{"compound": "a single Cr adatom on Si(111), with one H on each top Si atom", "method": "transition-state theory on rev-vdW-DF2 with r2SCAN+rVV10's prefactor", "remark": "the same calculation in r2SCAN+rVV10 missed its lab check on barriers", "single-path hopping rate in the most favorable direction at 25 °C [s⁻¹]": 5.7e+08, "single-path hopping rate in the most favorable direction at 100 °C [s⁻¹]": 3e+09, "single-path hopping rate in the most favorable direction at 250 °C [s⁻¹]": 1.9e+10, "single-path hopping rate in the most favorable direction at 400 °C [s⁻¹]": 5.5e+10}
{"compound": "the gas-phase dissociative ionization e⁻ + In(NMe2)3 → In(NMe2)2 + NMe2⁺ + 2 e⁻", "method": "r2SCAN-D4//ωB97X-D3(BJ)", "remark": "not checked against measurements; a ground state's spin is unsure; the ion is taken intact, though it has a lower isomer", "thermochemical threshold at 0 K [eV]": 10.50}